{"formula": "triclinic TlCoFe2Cl8", "sg": "No. 2", "xc": "r²SCAN+U+rVV10", "V/N [Å³/atom]": 25.6}